Simulation summary

BeNi3O4 in R3m, (10-14) facet
functional: DFT (r2SCAN)
remark: may be polar
surface formation energy: 1.28 J m⁻²